Computed values

Crystal & Symmetry & Case & Functional & Remark & Result \\
\hline
triclinic TiFe3Bi3PbO12 & #1 & - & PBEsol+DMFT & not the ground state & largest lasting magnetic moment of any d shell in the paramagnetic regime 4.692 μB; maximum short-time (τ = 0) d-shell moment 4.720 μB \\
elpasolite CuNaK2F6 & - & O incorporated on the F sublattice (O_F), O doping level: 16.7% & PBEsol+DMFT & - & largest lasting magnetic moment of any d shell in the paramagnetic regime 0.877 μB; maximum short-time (τ = 0) d-shell moment 1.091 μB \\
A15 PtNb3 & #223 & Li incorporated on the Nb sublattice (Li_Nb), 1 of 24 replaced & PBEsol+DMFT & - & largest lasting magnetic moment of any d shell in the paramagnetic regime 0.159 μB; maximum short-time (τ = 0) d-shell moment 1.760 μB \\
monoclinic Ti3LaBa2O9 & #10 & Nb incorporated on the Ti sublattice (Nb_Ti) (site 2 of 2), 1 of 6 replaced & PBEsol+DMFT & - & largest lasting magnetic moment of any d shell in the paramagnetic regime 0.440 μB; maximum short-time (τ = 0) d-shell moment 1.539 μB \\
hexagonal Co2AsTe2 & #194 & sheet, 1-layer & PBEsol+DMFT & - & largest lasting magnetic moment of any d shell in the paramagnetic regime 0.098 μB; maximum short-time (τ = 0) d-shell moment 1.347 μB; ratio of the quasiparticle effective mass to the band mass 1.270 \\
cubic Co8Mn3Si5 & #221 & - & PBEsol+DMFT & - & largest lasting magnetic moment of any d shell in the paramagnetic regime 3.334 μB; maximum short-time (τ = 0) d-shell moment 3.524 μB \\
trigonal Al3FeLa3Si2 & #157 & - & PBEsol+DMFT & - & largest lasting magnetic moment of any d shell in the paramagnetic regime 0.878 μB; maximum short-time (τ = 0) d-shell moment 1.977 μB \\
orthorhombic GaZnAuTi & #47 & - & PBEsol+DMFT & - & largest lasting magnetic moment of any d shell in the paramagnetic regime 0.237 μB; maximum short-time (τ = 0) d-shell moment 1.699 μB \\
tetragonal Al2NiO4 & #141 & Ag incorporated on the Al sublattice (Ag_Al), 1 of 8 replaced & PBEsol+DMFT & - & largest lasting magnetic moment of any d shell in the paramagnetic regime 1.894 μB; maximum short-time (τ = 0) d-shell moment 1.927 μB \\
cubic GaZnRhIr(110) surface & #216 & 4.2-Å-thick slab & PBEsol+DMFT & - & largest lasting magnetic moment of any d shell in the paramagnetic regime 0.154 μB; maximum short-time (τ = 0) d-shell moment 1.151 μB; ratio of the quasiparticle effective mass to the band mass 1.117 \\
MnZrS3 & P21/m & - & PBEsol+DMFT & - & largest lasting magnetic moment of any d shell in the paramagnetic regime 4.361 μB; maximum short-time (τ = 0) d-shell moment 4.419 μB \\
tetragonal Ti3CrC2N2 & #99 & neutral N vacancy (V_N) (next to 4 Cr and 2 Ti), 32 atoms per supercell & PBEsol+DMFT & - & largest lasting magnetic moment of any d shell in the paramagnetic regime 2.635 μB; maximum short-time (τ = 0) d-shell moment 3.021 μB \\
hexagonal In3Pd2Sc3 & #189 & neutral Pd vacancy (V_Pd), 24 atoms per supercell & PBEsol+DMFT & - & largest lasting magnetic moment of any d shell in the paramagnetic regime 0.013 μB; maximum short-time (τ = 0) d-shell moment 0.754 μB \\
monoclinic SnV2TaS8 & #10 & In incorporated on the vanadium sublattice (In_V) (site 2 of 2), 1 of 4 replaced & PBEsol+DMFT & - & largest lasting magnetic moment of any d shell in the paramagnetic regime 1.910 μB; maximum short-time (τ = 0) d-shell moment 2.356 μB \\
Mn6B2Si & Immm & - & PBEsol+DMFT & - & largest lasting magnetic moment of any d shell in the paramagnetic regime 0.663 μB; maximum short-time (τ = 0) d-shell moment 2.054 μB \\
chalcopyrite InAgS2 & - & Nb incorporated on the In sublattice (Nb_In), 1 of 10 replaced & PBEsol+DMFT & - & largest lasting magnetic moment of any d shell in the paramagnetic regime 1.665 μB; maximum short-time (τ = 0) d-shell moment 2.127 μB \\